Simulation summary

| Crystal | System | Theory | Remark | Activation energy for migration of the Al–vacancy pair on Rh sites along [-101] [eV] | Activation energy for migration of the Al–vacancy pair on Rh sites along [1-21] [eV] |
|---|---|---|---|---|---|
| Al diffusing along the Rh(111)/TiN(111) CSL interface (Ti termination) | near-coincidence 16:13 cell, rotated through 13.9°, TiN layer under -0.4% and -0.4% in-plane strain | PBEsol | the same calculation in r2SCAN missed its lab check; an idealized interface; metastable, as the host can rebuild around the defect | 1.90 | 1.90 |